With DFT-PBEsol, we obtain for CSi7 (R3m) (remark: without LO-TO splitting) a top optical phonon of 724 cm-1.
With PET-OMat-S+D3(BJ) (machine-learned potential), we obtain for MgZnO2 (P4/mmm) (remark: without LO-TO splitting) a top optical phonon of 508 cm-1.